DFT results

When dissociative electron attachment to gas-phase WI2 yielding WI⁻ + I is calculated with CCSD(T)//ωB97X-D3(BJ) (remark: not checked against measurements; includes a large, rough spin-orbit shift; a ground state's spin is unsure), the reaction threshold energy from thermochemistry at 0 K is 1.37 eV.
When the reaction CHCNC* → CHC* + CN* on Al/Ir-terminated IrAl(110) is calculated with optB88-vdW//rev-vdW-DF2 (remark: the same calculation in rev-vdW-DF2 missed its lab check), the transition-state energy relative to the adsorbed reactant is 0.25 eV.
We ran HSE06 ΔSCF on r2SCAN+rVV10 geometries on a C atom (in a molecule with no bond to the surface; bonded to H and 2 C; one of 3 alike) of intact adsorbed pyridine on amorphous SiO2 with 4.1 OH groups/nm² (surface coverage 0.69 nm⁻²) (remark: not checked against measurements; one small patch, and a learned potential made the glass; the surface is metastable, as it has a lower form) and found that its core-level C 1s binding-energy shift (relative to C bonded to H and 2 C in gaseous pyridine, 1.39 and 1.39 Å from its heavy neighbours) is -0.15 eV.
When a freestanding Ga2O3 membrane with (001) faces and 6 cation layers, taken from the β polymorph (C2/m) (2×1 slab supercell, top and bottom each binding 2 H2O per 37 Å² cell, (hkl) in the 12.2 × 3.0 × 5.8 Å setting) is calculated with r2SCAN+rVV10 (remark: not checked against measurements), the average metal–OH bond length of surface μ_2-OH is 1.93 Å and the mean Bader charge of surface μ_2-OH is -0.65 e.